Computed values

At the B2GP-PLYP-D3(BJ)//ωB97X-D3(BJ) level, the gas-phase ion-pair formation e⁻ + Zr(OMe)4(CO) → Zr(OMe)4⁻ + CO⁺ + e⁻ (remark: not checked against measurements) shows a thermochemical threshold energy at 0 K of 14.75 eV.
At the B2GP-PLYP-D3(BJ)//ωB97X-D3(BJ) level, the gas-phase dissociative ionization e⁻ + Nb(NtBu)Cl2 → NbCl2 + NtBu⁺ (rearranged) + 2 e⁻ (remark: not checked against measurements) shows a thermochemical threshold energy at 0 K of 11.75 eV.